A surface Pt atom (bonded to 9 Pt, and to C of the adsorbate; 0.1 Å above the adsorbate-free surface's top heavy atom) beside intact adsorbed hexafluoroacetylacetone (enol) on adsorbate-free Pt(111) (coverage = 0.94/nm2) was studied in PBEsol ΔSCF on r2SCAN+rVV10 geometries (remark: its lab check passed, but had no case like this), where its Pt 4f7/2 binding energy (referenced to the Fermi level, calibrated to one measured line) equals 71.34 eV and its Pt 4f7/2 chemical shift referenced to the substrate's own Pt 4f7/2 line equals 0.27 eV.